Calculated properties

Calculations on an In atom (bonded to 6 O; 3.18 Å from the defect) at interstitial H (charge -1; as a hydroxyl; nearest metals In at 2.7 Å, In at 2.8 Å, In at 2.9 Å, In at 3.2 Å and In at 3.7 Å) in amorphous In2O3 with r2SCAN (remark: such values missed their lab check, which had only other elements; a learned potential made the glass; metals trap two of the electrons, and in HSE06 such forms are almost never as stable as charge +1) yield a ¹¹⁵In quadrupolar coupling constant C_Q of 173 MHz and a quadrupole asymmetry parameter η of 0.77.
Calculations on the reaction ZrI3* + F* → Zr vacancy + ZrFI3(g) at a top Zr atom (originally bonded to 6 F) on β-phase ZrF4(-111) (surface area of 1.80 nm² per cell) with ωB97M-V//r2SCAN+rVV10 (remark: not checked against measurements) yield a desorption energy of the etching product of 1.88 eV.
Calculations on InCp + HCl → InCl + CpH (gas phase) with ωB97X-D3(BJ) yield a reaction entropy change ΔS at 298 K and a pressure of 1 bar of 23.4 J/(mol K) and a change in zero-point energy on reaction of 10.4 kJ/mol.
With r2SCAN, we obtain for an In atom (bonded to 6 O; 3.41 Å from the defect) at an O vacancy holding one H (charge -1; as H on metal; the missing O was bonded to 2 In and 1 Ga; nearest metals Ga at 1.5 Å, In at 2.0 Å, In at 2.6 Å, In at 3.2 Å and Ga at 3.2 Å) in amorphous indium-gallium oxide (2:1 In:Ga) (remark: not checked against measurements; a learned potential made the glass; it may ionize in a larger cell; metals trap two of the electrons, and in HSE06 such forms are almost never as stable as charge +1; without the cell's charged background, about 0.2 eV higher per unit of positive charge; with the core hole its sign may differ) an In 1s binding energy shift in the initial-state approximation, relative to the In mean in the pristine film of 0.20 eV and an In 1s binding energy shift without final-state effects, relative to the same atom in the absence of the defect of -0.01 eV.
With DD-r2SCAN, we obtain for the lithium–boron complex (LiMg–BMg) in magnesia (most stable configuration of each charge state) (remark: the supercell may bias an open shell's anisotropy; not checked against measurements) a lowest (most negative or least positive) strain derivative of the formation energy among defect orientations, (001) biaxial tension, charge state +1, Fermi level at the valence band maximum of -29 meV/%, an upper bound over defect orientations of the formation energy change per unit tensile biaxial strain in the (001) plane, charge +1, Fermi level at VBM of -26 meV/%, a strain derivative of the defect formation energy for uniaxial stress along [110] (tensile strain positive), charge state +1, EF at the VBM, minimum over defect orientations of -44 meV/% and a maximum strain derivative of the defect formation energy over orientations, uniaxial tension along [110], charge state +1, Fermi level at the VBM of 20 meV/%.
Calculations on a single Mn atom adsorbed on clean RuAl(110) with transition-state theory on RPBE with rev-vdW-DF2's prefactor (remark: the same calculation in r2SCAN+rVV10 missed its lab check on barriers) yield a jump rate per path along the easiest diffusion direction at 25 °C of 280 s⁻¹, a jump rate per path along the easiest diffusion direction at 100 °C of 32000 s⁻¹, a jump rate per path along the easiest diffusion direction at 250 °C of 7.4e+06 s⁻¹ and a jump rate per path along the easiest diffusion direction at 400 °C of 1.5e+08 s⁻¹.
Calculations on Ta solute at the Σ13(320)[001] symmetric tilt grain boundary of fcc Cu (replacing Cu, 1.45 solute atoms per nm²) with r2SCAN yield a smallest distance between an tantalum atom and any copper atom of 2.69 angstrom, a Q_Bader of solute Ta of 1.23 e and a GB expansion along the plane normal, referenced to the clean GB of 0.06 angstrom.
Calculations on gaseous Y(EtCp) (name: (ethylcyclopentadienyl)yttrium) with G0W0@ωB97X-D3(BJ)//ωB97X-D3(BJ) (remark: not checked against measurements; a ground state's spin is unsure) yield a binding energy of occupied level 1, counted from the highest, with levels of like energy grouped of 5.4 eV, a binding energy of occupied level 2, counted from the highest, with levels of like energy grouped of 8.9 eV, a binding energy of occupied level 3, counted from the highest, with levels of like energy grouped of 9.1 eV, a binding energy of occupied level 4, counted from the highest, with levels of like energy grouped of 12.3 eV, a binding energy of occupied level 5, counted from the highest, with levels of like energy grouped of 12.4 eV and a binding energy of occupied level 6, counted from the highest, with levels of like energy grouped of 12.8 eV.
Calculations on Si_P at the In-core Lomer edge dislocation in indium(III) phosphide (F-43m) (Burgers vector 1/2⟨110⟩, line along ⟨110⟩, glide plane (001), core structure: 5/7 ring, one defect per 16.7 Å of line) with r2SCAN (remark: this method missed its lab check in Si; the core shifts or is rebuilt, so it depends on the defects' spacing; includes the potential of a charged line, which depends on the cell; the crystal between the cell's cores is strongly sheared) yield a binding energy to the dislocation (positive = attractive) at a Fermi level 0.37 eV above the VBM of 0.77 eV and a binding energy to the dislocation (positive = attractive) at a Fermi level 0.61 eV above the VBM of 0.55 eV.
Calculations on Mg on Al's site next to Mg on Al's site in wurtzite AlN (P63mc) (charge 0, spin 1, about Cs symmetry, nucleus: Al with 4 N at 1.86 to 1.90 Å, 1.87 Å from the atom with the most spin, mean of 2 alike) with r2SCAN on HSE06 geometries yield an e²qQ/h of ²⁷Al of 4.28 MHz and a local spin population from Voronoi analysis of -0.005 electrons.
With PBEsol, we obtain for the band of the rock of CH3 bonded to Si (the highest in wavenumber of 3 such; 3 modes per cell) at the reacting site after the step SiMe3(NMe2) → SiMe3* + NMe2* on W(110)-(2×1)-O with O in threefold hollows at half-monolayer coverage (in-plane cell area of 1.1 nm²) (remark: not checked against measurements; the product may have lower forms) an integrated IR absorption intensity per cell, polarised along the surface normal of 55 km/mol.
Calculations on monoclinic (P21/c) ZrO2 with La on 12.5% of the cation sites and Mo on 6.25% of the cation sites (stress-free, one quasi-random Zr26La4Mo2O64 cell) with r2SCAN+rVV10 (remark: the monoclinic phase is strongly distorted) yield an average AIM (Bader) charge of La of 2.16 e, an average AIM (Bader) charge of Zr of 2.68 e, an average AIM (Bader) charge of Mo of 2.88 e and an average AIM (Bader) charge of O of -1.31 e.
With PBEsol on r2SCAN geometries, we obtain for an extra In atom in amorphous Cu50Zr50 (relaxed from the largest voids, mean over sites) (remark: not checked against measurements; a learned potential made the glass) a heat of solution relative to bulk In of 0.21 eV.
Calculations on a Ga atom (neighbours O at 1.87, 1.94, 1.95 and 1.97 Å; H at 1.74 Å; nearest metal Ga at 2.94 Å; 1.74 Å from the defect) at an O vacancy holding one H (charge +1; as H on metal; the missing O was bonded to 3 Ga; nearest metals Ga at 1.8 Å, Ga at 1.8 Å, Ga at 2.0 Å, Zn at 2.9 Å and Ga at 3.0 Å) in amorphous gallium-zinc oxide (5:1 Ga:Zn) with r2SCAN (remark: such values missed their lab check; a learned potential made the glass) yield a quadrupole interaction constant C_Q of the ⁷¹Ga nucleus of 21.3 MHz and a quadrupole asymmetry parameter η of 0.42.
Calculations on gaseous TaCl2(OMe) (name: dichloro(methoxo)tantalum) with binary-encounter-Bethe (BEB) theory on G0W0 levels//ωB97X-D3(BJ) (remark: not checked against measurements; spin-contaminated) yield an electron-impact TICS at 8 eV of 0.409 Å², an electron-impact TICS at 10 eV of 1.08 Å², an electron-impact TICS at 12 eV of 1.65 Å², an electron-impact TICS at 15 eV of 3.81 Å², an electron-impact TICS at 20 eV of 7.61 Å² and an electron-impact TICS at 30 eV of 12.6 Å².
With HSE06, we obtain for C on Al's site next to Zn on Al's site in α-Al2O3 (R-3c) (charge +1, spin 1/2, about C1 symmetry, nucleus: O with 3 Al at 1.77 to 1.87 Å, 2.58 Å from the atom with the most spin) an isotropic part of the ¹⁷O hyperfine tensor of -9.89 MHz, a uniaxial hyperfine constant b of the oxygen-17 nucleus (A∥ = a + 2b) of -7.04 MHz, a ¹⁷O CQ of 3.92 MHz, a η of 0.24, a local spin population from Voronoi analysis of 0.038 electrons and a Ns↑ − Ns↓ in the atom's PAW sphere of 0.002 electrons.
With BEEF-vdW on rescaled rev-vdW-DF2 geometries, we obtain for Mg in place of one Ti atom 0.4 Å below the Si/Ti-terminated TiSi(210) surface (axes b < c < a) (remark: the same calculation in rev-vdW-DF2 missed its lab check on pure metals) a Mg_Ti defect formation energy with chemical potentials from solid Mg and solid Ti of 0.89 eV and a seg. energy (ref. like site at depth 5.1 Å, negative favors this site) of -1.46 eV.
Calculations on the gas-phase ligand exchange RuOF4 + Zn(C2H5)2 → RuO(C2H5)F3 + Zn(C2H5)F with transition-state theory with Eckart tunneling on r2SCAN-D4//ωB97X-D3(BJ) (ωB97X-V for some structures) (remark: not checked against measurements; a lower saddle may exist; overstated, as the saddle lies below the reactants) yield a log10 rate constant (cm3 molecule-1 s-1, 100 °C, high-P limit) of -10.7, a log10 rate constant (cm3 molecule-1 s-1, 200 °C, high-P limit) of -11.6, a log10 rate constant (cm3 molecule-1 s-1, 300 °C, high-P limit) of -12.2 and a log10 rate constant (cm3 molecule-1 s-1, 400 °C, high-P limit) of -12.6.
With r2SCAN+rVV10, we obtain for an unsupported 6-cation-layer ZrO2 (111) slab cleaved from the monoclinic P21/c phase (2 substitutional Gd (Zr site, second cation layer) and 1 V_O per 49 Å² supercell, clean slab) (remark: this method missed its lab check) a segregation energy relative to the film center (negative if favorable) of -0.586 eV per Gd.
Calculations on the IrCl3 + N2H4 → Ir(NH2NH)Cl2 + HCl protolysis transition state in the gas phase (reaction path with spin multiplicity 3, step 1 of 2) with ωB97X-D3(BJ) yield an interatomic distance R(Ir-Cl) for the bond cleaved during the reaction of 3.48 angstrom, a MBO(Ir–Cl) for the bond broken during the reaction of 0.13, an interatomic distance R(H-N) for the bond cleaved during the reaction of 1.07 angstrom, a MBO(H–N) for the bond broken during the reaction of 0.79, a separation of the iridium and nitrogen atoms between which the reaction forms a bond of 2.05 angstrom and an Ir-N Mayer bond order (bond formed by the reaction) of 1.19.
With optB88-vdW//rev-vdW-DF2, we obtain for CH3CH2OH* decomposition to CH2CH2OH* + H* over Mo(110) in the presence of coadsorbed ethylcyclopentadienyl (EtCp) at 2.3 nm⁻² (in-plane cell area 1.75 nm²) (remark: the same calculation in rev-vdW-DF2 missed its lab check on clean surfaces' barriers; it binds differently on the clean surface; the clean surface's cell may differ in width) a transition-state destabilisation relative to the clean surface, both energies referenced to the gas (positive = less stable) of 0.58 eV.
Calculations on adsorbed Ti(C6H6)2 on the Si-terminated (111) surface of C54-phase TiSi2 at a CH3 precoverage of 7.7 nm⁻² (in-plane cell area 1.82 nm²) with rev-vdW-DF2 (remark: the surface itself rearranges) yield a longest Ti–C bond in the adsorbed species of 2.26 angstrom and a length of the C–C bond in the adsorbed state of 1.43 angstrom.
With optB86b-vdW on r2SCAN geometries, we obtain for vacancy-assisted sodium migration in trimolybdenum silicide (Pm-3n) (occupying the Mo lattice site, associated with a missing Mo atom) (remark: not checked against measurements) a solute–vacancy binding energy (positive = attractive) of 1.01 eV.
With HSE06, we obtain for V_O+F near the interface of the Al-doped HfO2/SiO2 stack on Si(001) (0.5 Å into the amorphous SiO2 from interface 2, the first interface of SiO2 with HfO2) (remark: one site in one model) a M_tot (spin) for charge state +1 of 0.00 μB, a d(F–Si), shortest bond of the F atom, q = +1 of 1.581 angstrom and an intrinsic atomic orbital (IAO) partial charge of F in charge state +1 of -0.54 e.
With HSE06 (relaxed in HSE06), we obtain for F_i defect in amorphous In-Ga-Zn oxide, cation ratio In:Ga:Zn = 3:2:1 (remark: a learned potential made the glass; not checked against measurements; a lower hop is often missed; one hop doesn't show how mobile it is) a σ_site of the lowest single-jump barrier for F migration, charge -1 of 0.33 eV.
With r2SCAN, we obtain for an O vacancy with added NH near the interface of nitrided SiO2 on the polar faces of 4H-SiC (nitrided a-SiO2 on 4H-SiC(0001), Si face, interface 1, 0.9 Å into the SiO2) (remark: one site in one model; a metastable level in HSE06; the passivant doesn't stay bonded at the defect; includes a wider rearrangement of the stack; its rebonding leaves an atom further out short of a bond; the same calculation in HSE06 missed its lab check) a +2/+1 trap level above the valence band edge of 4H-SiC of 0.57 eV and a +1/0 trap level above the valence band edge of 4H-SiC of 0.37 eV.
With r2SCAN+rVV10, we obtain for the reaction Sn(tfac)3* + F* + Htfac(g) → Sn(tfac)4* + HF(g) (tfac = trifluoroacetylacetonate) at a top Sn atom (originally bonded to 5 O and 1 F) on fluorine-terminated rutile SnO2(110) at 9.3 F nm⁻² (surface area of 1.29 nm² per cell) (remark: not checked against measurements; a state may be metastable; crowded by its periodic images; sensitive to the slab's thickness; the last uptake includes an O atom's return to its site) a ΔE of ligand uptake of 1.28 eV.
With transition-state theory on rev-vdW-DF2//r2SCAN+rVV10, we obtain for the etch step (*O)3Si(OH) + HF(g) + H2O(g) → (*O)3SiF + H2O(g) + H2O(g) (HF replacing OH, with H2O as the proton's relay) on amorphous SiO2 terminated with free OH groups at 1.4 per nm² (reaction site: Si, initial bonds to O: 1.62, 1.63, 1.65 and 1.66 Å, bond broken: 1.62 Å, cell area: 1.45 nm²) (remark: r2SCAN+rVV10 missed its lab check on barriers; one patch of a glass that a learned potential made; one site of one small amorphous model; the products lie above the transition state; the surface is metastable, as it has a lower form) a log10 of the forward rate constant (s⁻¹) at 25 °C, starting from the adsorbed reactant of 0.6, a log10 of the forward rate constant (s⁻¹) at 250 °C, starting from the adsorbed reactant of 5.1 and a log10 of the forward rate constant (s⁻¹) at 600 °C, starting from the adsorbed reactant of 7.5.
With r2SCAN ΔSCF, we obtain for a Ga atom (neighbours O at 1.86, 1.91, 1.98, 2.00 and 2.14 Å; nearest metal Ga at 2.81 Å; 3.72 Å from the defect) at an O vacancy (charge +2; the missing O was bonded to 1 In and 2 Ga; nearest metals Ga at 1.8 Å, In at 2.1 Å, Ga at 2.6 Å, Ga at 3.2 Å and In at 3.3 Å) in amorphous In-Ga oxide (In:Ga = 1:2) (remark: not checked against measurements; a learned potential made the glass; includes a lasting rearrangement of the glass; without the cell's charged background, about 0.2 eV higher per unit of positive charge) a Ga 2p chemical shift in binding energy, referenced to the average of all Ga sites in the defect-free film of 0.68 eV.
With r2SCAN, we obtain for Re at the coincidence boundary between Ru (0001) and trigonal α-quartz SiO2 (0001) terminated by O (solute replacing the most compressed Ru atom, one per 0.82 nm², 13:4 surface-cell coincidence, 13.9° rotation, strain on SiO2 -0.9% and -0.9%) (remark: not checked against measurements; an idealized interface, with no sites tried inside the SiO2) an energy change on moving the solute from a substitutional site in bulk Ru to the segregation site of -0.24 eV.
With rev-vdW-DF2//r2SCAN+rVV10, we obtain for the reaction O-H* + TaCl5 → O-TaCl4* + HCl (first ligand exchange) on (001) surface of monoclinic ZrO2, hydroxylated with 7.5 bridging OH per nm² (in-plane supercell area of 1.07 nm²) (remark: r2SCAN+rVV10 missed its lab check on barriers; a higher saddle may lie on the way; a lower path may exist; the path ends above the lowest product, and the step's own rise may be far lower; the saddle may be that of another motion) an overall energy barrier including desorption (largest rise from any state to a subsequent one) of 1.54 eV.
Calculations on the reaction AlH(CH3)2* → AlH(CH3)* + CH3* on Al/Co-terminated CoAl(110) precovered with 3.3 CH2CHCH2 per nm² (0.91 nm² cell) with r2SCAN+rVV10//rev-vdW-DF2 (remark: this method puts whole depositions too far uphill; the slab's lower magnetic state isn't used) yield an energy of reaction with all species adsorbed separately of -0.94 eV.